First-principles data

crystal, symmetry, case, theory, remark, result
clean Ir(111), -, "ordered monolayer of the thiol C6H5F9S (R-SH → RS* + ½ H2, R = 1H,1H,2H,2H-perfluorohexyl), 2.62 molecules per nm², 1 per cell", r²SCAN+rVV10 on rev-vdW-DF2 geometries, not checked against measurements; a thicker slab probably binds a little more strongly, monolayer formation energy per molecule from the uncoated substrate and the vapor (negative values favorable) -2.46 eV
PH3 adsorbed on bare InAs(110), -, "coverage 0.64 per nm², intact", rev-vdW-DF2//r²SCAN+rVV10, the same calculation in r2SCAN+rVV10 missed its lab check, E_ads (negative for stable adsorption) -0.56 eV
α-quartz GeO2, P3121, "Ag migration by the interstitial mechanism, path: the lowest for long-range travel along one line, charge +1", DFT (r2SCAN), not checked against measurements, "ΔP_min, lowest principal value of the transition-state elastic dipole tensor less the orientational average of the ground-state one (P > 0 for expansion) -3.4 eV; second-largest eigenvalue of the migration dipole tensor P_sad − ⟨P_gs⟩, ground state averaged over its orientations, positive sign for dilation 0.8 eV; largest principal value of the saddle-point elastic dipole tensor relative to the orientationally averaged ground-state dipole tensor (positive for lattice expansion) 4.8 eV"
hydroxylated h-La₂O₃(0001) with 10.0 OH nm⁻², -, "Cl atom (in Cl3Ti; bonded to Ti) of the adsorbed product of the step O-H* + TiCl4 → O-TiCl3* + HCl, coverage 0.83 per nm²", r²SCAN ΔSCF on r²SCAN+rVV10 geometries, "its lab check passed, but had no case like this; one of several forms of this termination; the surface is metastable, as it has a lower form; the product may have lower forms; a little less sure, as it converged slowly", "Cl 2p3/2 BE (vs. E_vac of the adsorbate-free surface, one-point calibration to experiment) 201.61 eV"
amorphous Ta2O5 with 4.7 OH per nm², -, "reaction O-H* + O-Zr(NMe2)3* → (O)2Zr(NMe2)2* + HNMe2 (later ligand exchange; following O-H* + Zr(NMe2)4 → O-Zr(NMe2)3* + HNMe2; the grafted Zr is bonded to two O and one OH of the surface), 1.27 nm² cell", ωB97M-V//r²SCAN+rVV10, not checked against measurements; one patch of a glass that a learned potential made; the proton has already passed before the step; the starting fragment isn't quite the equation's, "net reaction energy to the desorbed, separated products 1.17 eV; reaction energy with products still adsorbed 0.50 eV; energy cost of desorbing the gaseous product from the surface 0.66 eV"
wurtzite polymorph of Zn₀.₆₇Mg₀.₃₃O with Se substituting for 2.08 of every 100 anions, -, "stress-free, one quasi-random Zn32Mg16O47Se cell", HSE06 on r²SCAN+rVV10 geometries, this method missed its lab check, computed bandgap (counting any defect levels) 2.88 eV
bare AlN(10-10), -, "ordered monolayer of the carboxylic acid C12H24O3 (R-COOH → RCOO* + H*, R = 11-hydroxyundecyl, H* on a surface anion)", rev-vdW-DF2, this kind of calculation missed its lab check, "most stable coverage by energy per molecule (among 2.59, 3.24 and 4.32) 3.24 molecules/nm²"
hydroxyl-terminated bixbyite Y₂O₃(111) with 3.1 bridging OH groups per square nanometer, -, "C atom (in CH3O3S; bonded to 3 H and S) of the adsorbed product of the step OH* + MeSO3H → O3SMe* + H2O, coverage 0.52 per nm²", r²SCAN on r²SCAN+rVV10 geometries, the product may have lower forms, ground-state q_Bader(C) -0.18 e; Bader charge of C with the core hole (hole charge included) -1.18 e; change in adsorbate Bader electron population from the ground state to the core-hole state (overestimates electron transfer) 0.10